First-principles data

A vacancy of C next to a vacancy of C in 4H-SiC (P63mc) (on the quasi-cubic site of C and the quasi-cubic site of C, net spin 0 μB at charge 0 and 1 μB at charge -1) was studied in HSE06, where its transition level above valence band (0/-1) equals 2.38 eV and its transition level below conduction band (0/-1) equals 0.76 eV.
P substitutional at the Se site of freestanding single-layer 1T-ZrSe2 was studied in HSE06 (remark: such values missed their lab check), where its transition level above valence band (+1/-1) equals 0.29 eV, its transition level below conduction band (+1/-1) equals 0.92 eV and its transition level relative to the vacuum level (+1/-1) equals -5.89 eV.
W replacing Zn in indium gallium zinc oxide (ZnInGaO4) (R3m) was studied in DD-RSH-CAM (remark: spin-orbit coupling matters here, and is left out; less sure for a partly filled d or f shell; the host's gap may be too wide), where its transition level above valence band (+4/+3) equals 3.10 eV, its transition level below conduction band (+4/+3) equals 1.37 eV, its transition level above valence band (+3/+2) equals 3.48 eV and its transition level below conduction band (+3/+2) equals 0.99 eV.
Within r2SCAN with HSE06 band edges, Cr on Zr's site in monoclinic ZrO2 (P21/c) (remark: less sure for a partly filled d or f shell; the host's gap may be too narrow; this method missed its lab check) is found to have a transition level above valence band (+2/+1) of 0.99 eV, a transition level below conduction band (+2/+1) of 4.22 eV, a transition level above valence band (+1/0) of 1.32 eV, a transition level below conduction band (+1/0) of 3.88 eV, a transition level above valence band (0/-1) of 1.92 eV and a transition level below conduction band (0/-1) of 3.29 eV.
An interstitial Y atom in silicon (Si) (net spin 0 μB at charge +3 and 1 μB at charge +2) was studied in r²SCAN (remark: this method missed its lab check), where its transition level above valence band (+3/+2) equals 0.00 eV and its transition level below conduction band (+3/+2) equals 0.77 eV.
An interstitial Pd atom in alpha-silicon nitride was studied in G₀W₀@r2SCAN + r2SCAN relaxation energies (remark: a lower state may be missing; less sure for a partly filled d or f shell; a charge may not be stable; an unsure finite-size correction; the carriers may be the host's own; the host's gap may be too narrow; not converged with the cell's size; not checked against measurements), where its transition level above valence band (-2/-4) equals 6.47 eV.
Sn replacing Al in rhombohedral aluminium fluoride was studied in r2SCAN with HSE06 band edges (remark: the host's gap may be too narrow; this method missed its lab check), where its transition level above valence band (+1/0) equals 6.46 eV, its transition level below conduction band (+1/0) equals 4.05 eV, its transition level above valence band (0/-1) equals 6.80 eV and its transition level below conduction band (0/-1) equals 3.72 eV.
Within DD-RSH-CAM, Ru replacing B in c-boron arsenide (remark: less sure for a partly filled d or f shell) is found to have a transition level above valence band (+1/0) of 0.94 eV, a transition level below conduction band (+1/0) of 0.85 eV, a transition level above valence band (0/-1) of 1.47 eV and a transition level below conduction band (0/-1) of 0.32 eV.
An interstitial Cu atom in HZO (HfZrO4) (Cmmm) was studied in HSE06 (remark: a lower state may be missing; less sure for a partly filled d or f shell; the host's gap may be too narrow; this method missed its lab check), where its transition level above valence band (+3/+2) equals 0.50 eV, its transition level below conduction band (+3/+2) equals 4.81 eV, its transition level above valence band (+2/+1) equals 2.31 eV and its transition level below conduction band (+2/+1) equals 3.01 eV.
Within HSE06, an interstitial B atom in β-molybdenum disilicide (P6_222) (remark: an unsure finite-size correction; a lower state may be missing; a charge may not be stable; this method missed its lab check) is found to have a transition level above valence band (+3/+2) of 0.32 eV, a transition level below conduction band (+3/+2) of 0.22 eV, a transition level above valence band (+2/+1) of 0.37 eV, a transition level below conduction band (+2/+1) of 0.16 eV, a transition level above valence band (+1/-1) of 0.47 eV and a transition level below conduction band (+1/-1) of 0.07 eV.
Ge replacing Al in alpha-aluminum oxide (R-3c) was studied in HSE06 (remark: the host's gap may be too narrow; this method missed its lab check), where its transition level above valence band (+1/-1) equals 5.60 eV, its transition level below conduction band (+1/-1) equals 2.51 eV, its transition level above valence band (-1/-3) equals 7.75 eV and its transition level below conduction band (-1/-3) equals 0.36 eV.
Interstitial H next to interstitial N in wurtzite GaN (P63mc) (in its lowest form at each charge) was studied in HSE06 (remark: not checked against measurements), where its transition level above valence band (+1/0) equals 1.71 eV, its pressure coefficient of the transition level's height above the valence band (+1/0) equals -4 meV/GPa and its pressure coefficient of the transition level's depth below the conduction band (+1/0) equals 42 meV/GPa.
Within r²SCAN, interstitial O in amorphous In-Zn oxide (In:Zn = 1:1) (at a site where it rests at charge 0 as a peroxide ion, with O bonded to Zn at 1.94 Å, In at 2.22 Å, Zn at 2.38 Å, and O bonded to Zn at 1.95 Å, In at 2.28 Å, Zn at 2.47 Å) (remark: a learned potential made the glass; not checked against measurements, and a related check on crystals missed; one site in one model) is found to have a transition level above valence band (0/-2) of 0.50 eV.
Within r2SCAN with HSE06 band edges, Sb replacing B in boron nitride (BN) (F-43m) (remark: the host's gap may be too narrow) is found to have a transition level above valence band (+1/0) of 4.77 eV and a transition level below conduction band (+1/0) of 1.02 eV.
Within DD-RSH-CAM, Gd on Si's site in α-quartz SiO2 (P3221) (remark: a charge may not be stable; the host's gap may be too wide; this method missed its lab check; 4f levels left out) is found to have a transition level above valence band (0/-1) of 3.78 eV and a transition level below conduction band (0/-1) of 7.14 eV.
Ge_Se in free-standing monolayer InSe was studied in dielectric-dependent range-separated hybrid r2SCAN (remark: such values missed their lab check), where its transition level above valence band (-1/-2) equals 3.05 eV, its transition level below conduction band (-1/-2) equals 0.12 eV and its transition level relative to the vacuum level (-1/-2) equals -3.89 eV.
Within r2SCAN+rVV10 with HSE06 band edges, Bi replacing W in 2H-tungsten disulfide (P6_3/mmc) (remark: not converged with the cell's size; spin-orbit coupling matters here, and is left out; a charge may not be stable; a lower state may be missing; this method missed its lab check) is found to have a transition level above valence band (-1/-2) of 1.29 eV and a transition level below conduction band (-1/-2) of 0.29 eV.
Within HSE06, Ru on Li's site in ferroelectric LiNbO3 (R3c) (remark: less sure for a partly filled d or f shell; the carriers may be the host's own; a charge may not be stable; the host's gap is unsure) is found to have a transition level above valence band (+6/+5) of 0.46 eV and a transition level below conduction band (+6/+5) of 4.77 eV.
Within DD-RSH-CAM, P on O's site in Dy2O3 (Ia-3) (remark: the host's gap may be too wide; this method missed its lab check; 4f levels left out) is found to have a transition level above valence band (+1/-1) of 4.41 eV and a transition level below conduction band (+1/-1) of 2.33 eV.
O replacing P in gallium phosphide (GaP) (net spin 1 μB at charge 0 and 0 μB at charge -1) was studied in r²SCAN (remark: this method missed its lab check), where its transition level above valence band (0/-1) equals 1.21 eV and its transition level below conduction band (0/-1) equals 0.64 eV.
Within r2SCAN+rVV10 + spin-orbit coupling, Ir on Pt's site beside a vacancy of Se in free-standing monolayer 1T-PtSe2 (remark: such values missed their lab check) is found to have a transition level above valence band (+1/0) of -0.14 eV, a transition level below conduction band (+1/0) of 1.53 eV, a transition level relative to the vacuum level (+1/0) of -5.89 eV, a transition level above valence band (0/-1) of 0.78 eV, a transition level below conduction band (0/-1) of 0.62 eV and a transition level relative to the vacuum level (0/-1) of -4.97 eV.
N on Se's site in free-standing monolayer GaSe was studied in dielectric-dependent range-separated hybrid r2SCAN (remark: such values missed their lab check), where its transition level above valence band (0/-1) equals 1.62 eV, its transition level below conduction band (0/-1) equals 2.11 eV and its transition level relative to the vacuum level (0/-1) equals -5.17 eV.
Within r2SCAN with HSE06 band edges, an interstitial C atom in CuAu-ordered AlGaAs2 (P-4m2) (an ordered alloy) (remark: a lower state may be missing; a charge may not be stable) is found to have a transition level above valence band (0/-1) of 1.35 eV, a transition level below conduction band (0/-1) of 0.49 eV, a transition level above valence band (-1/-2) of 1.43 eV and a transition level below conduction band (-1/-2) of 0.42 eV.
Vanadium (V, which isn't a vacancy) on Zn's site in wurtzite ZnO (P63mc) was studied in r2SCAN with HSE06 band edges (remark: less sure for a partly filled d or f shell; the host's gap may be too narrow; this method missed its lab check), where its transition level above valence band (+2/+1) equals 1.61 eV and its transition level below conduction band (+2/+1) equals 0.93 eV.